Computed values

With PBE0-D3(BJ)//ωB97X-D3(BJ), we obtain for Cl⁻ formation from gaseous FeCl(CO) by electron-induced ion-pair dissociation, leaving Fe(CO)⁺ (remark: not checked against measurements) a thermodynamic threshold energy at 0 K of 8.01 eV. With r2SCAN-D4//ωB97X-D3(BJ), we obtain for the gas-phase ion-pair formation e⁻ + InMe2(OH) → InMe(OH)⁺ + CH3⁻ + e⁻ (remark: not checked against measurements) a thermodynamic threshold energy at 0 K of 9.22 eV. With ωB97M-V//ωB97X-D3(BJ), we obtain for the gas-phase dissociative electron attachment e⁻ + SiMe3(O2CH) → SiMe2(O2CH) + CH3⁻ (remark: not checked against measurements) a thermodynamic threshold energy at 0 K of 3.91 eV. Calculations on the gas-phase dissociative electron attachment e⁻ + SiHBrI2 → SiHBrI⁻ + I with PBE0-D3(BJ)//ωB97X-D3(BJ) (remark: not checked against measurements) yield a thermodynamic threshold energy at 0 K of 0.42 eV. Calculations on the gas-phase dissociative electron attachment e⁻ + RuMeCl2 → RuCl2⁻ + CH3 with PBE0-D3(BJ)//ωB97X-D3(BJ) (remark: not checked against measurements) yield a thermodynamic threshold energy at 0 K of -0.57 eV. With r2SCAN-D4//ωB97X-D3(BJ), we obtain for the gas-phase dissociative electron attachment e⁻ + TiCp(OH) → TiCp + OH⁻ (remark: not checked against measurements; a ground state's spin is unsure) a thermodynamic threshold energy at 0 K of 3.85 eV. Calculations on dissociative electron attachment to gas-phase RuHF yielding RuF⁻ + H with B2GP-PLYP-D3(BJ)//ωB97X-D3(BJ) (remark: not checked against measurements; a ground state's spin is unsure) yield a thermodynamic threshold energy at 0 K of 1.31 eV. With r2SCAN-D4//ωB97X-D3(BJ), we obtain for the gas-phase ion-pair formation e⁻ + ZrCp(NMe2)2 → Zr(NMe2)2⁺ + Cp⁻ + e⁻ (remark: not checked against measurements) a thermodynamic threshold energy at 0 K of 7.99 eV. With ωB97M-V//ωB97X-D3(BJ), we obtain for dissociative electron attachment to gas-phase AlH2I yielding AlH2⁻ + I (remark: not checked against measurements) a thermodynamic threshold energy at 0 K of 2.50 eV. With CCSD(T)//ωB97X-D3(BJ), we obtain for the gas-phase dissociative electron attachment e⁻ + Ga(O)H → GaO + H⁻ (remark: not checked against measurements) a thermodynamic threshold energy at 0 K of 2.36 eV. With r2SCAN-D4//ωB97X-D3(BJ), we obtain for the gas-phase dissociative electron attachment e⁻ + RuH2(CO)3 → RuH(CO)3⁻ + H (remark: not checked against measurements) a thermodynamic threshold energy at 0 K of 0.50 eV. With B2GP-PLYP-D3(BJ)//ωB97X-D3(BJ), we obtain for dissociative electron attachment to gas-phase MnO2F yielding F⁻ and MnO2 (remark: not checked against measurements; a ground state's spin is unsure; spin-contaminated) a thermodynamic threshold energy at 0 K of 1.39 eV. With CCSD(T)//ωB97X-D3(BJ), we obtain for the gas-phase dissociative ionization e⁻ + SiCl2(PMe3) → SiCl(PMe3) + Cl⁺ + 2 e⁻ (remark: not checked against measurements) a thermodynamic threshold energy at 0 K of 17.09 eV. With ωB97M-V//ωB97X-D3(BJ), we obtain for the reaction Si(SiH3)Cl(g) + e⁻ → SiCl(g) + SiH3⁺(g) + 2e⁻ (remark: not checked against measurements) a thermodynamic threshold energy at 0 K of 10.45 eV. Calculations on the gas-phase dissociative ionization e⁻ + P(iPr)Cl2 → PCl2⁺ + iPr + 2 e⁻ with ωB97M-V//ωB97X-D3(BJ) (remark: not checked against measurements) yield a thermodynamic threshold energy at 0 K of 11.33 eV. Calculations on dissociative electron attachment to gas-phase BOCl yielding BCl⁻ + O with r2SCAN-D4//ωB97X-D3(BJ) (remark: not checked against measurements) yield a thermodynamic threshold energy at 0 K of 8.20 eV. With r2SCAN-D4//ωB97X-D3(BJ), we obtain for the gas-phase dissociative electron attachment e⁻ + BF3(SMe2) → BF2(SMe2)⁻ (as loosely held pieces) + F (remark: not checked against measurements) a thermodynamic threshold energy at 0 K of 6.45 eV. With PBE0-D3(BJ)//ωB97X-D3(BJ), we obtain for the reaction IrBr(CO)3(g) + e⁻ → IrBr(CO)2(g) + CO⁺(g) + 2e⁻ (remark: not checked against measurements) a thermodynamic threshold energy at 0 K of 15.60 eV. Calculations on the gas-phase reaction of a free electron with CH2=NH to produce the negative ion H2CN⁻ and one H atom (parent molecule: methanimine) with CCSD(T)//ωB97X-D3(BJ) (remark: not checked against measurements) yield a thermodynamic threshold energy at 0 K of 3.22 eV. With r2SCAN-D4//ωB97X-D3(BJ), we obtain for the gas-phase dissociative electron attachment e⁻ + BH(OiPr) → BH + OiPr⁻ (remark: not checked against measurements) a thermodynamic threshold energy at 0 K of 3.81 eV. Calculations on the gas-phase ion-pair formation e⁻ + TaF5(thf) → TaF4(thf)⁺ + F⁻ + e⁻ (thf: tetrahydrofuran) with r2SCAN-D4//ωB97X-D3(BJ) (remark: not checked against measurements) yield a thermodynamic threshold energy at 0 K of 9.02 eV. Calculations on the gas-phase dissociative electron attachment e⁻ + GeMe2Cl → GeMeCl⁻ + CH3 with PBE0-D3(BJ)//ωB97X-D3(BJ) (remark: not checked against measurements) yield a thermodynamic threshold energy at 0 K of 0.72 eV. With r2SCAN-D4//ωB97X-D3(BJ), we obtain for the gas-phase dissociative ionization e⁻ + ZrCl2(NMe2) → ZrCl(NMe2) + Cl⁺ + 2 e⁻ (remark: not checked against measurements; a ground state's spin is unsure) a thermodynamic threshold energy at 0 K of 18.45 eV. Calculations on the gas-phase ion-pair formation e⁻ + IO → O⁻ + I⁺ + e⁻ with r2SCAN-D4//ωB97X-D3(BJ) (remark: not checked against measurements) yield a thermodynamic threshold energy at 0 K of 11.38 eV.